Q: What does GGA-PBE give for a V_{Pb}[0] center in hunchunite (PbAu2) (24-atom host supercell)?
A: The mean radial displacement of the defect's first coordination shell (positive outward) is -0.070 Å and the maximum host-atom displacement Δr_max is 0.452 Å.

Q: What does GGA-PBEsol give for a Si_{Se}[0] center in tetragonal HfSiSe (hafnium silicon selenide) (P4/nmm, No. 129) (biaxial ε∥ = -1% on (001), 24 atoms/cell)?
A: The mean radial displacement of the defect's first coordination shell (positive outward) is -0.031 Å and the maximum host-atom displacement Δr_max is 0.040 Å.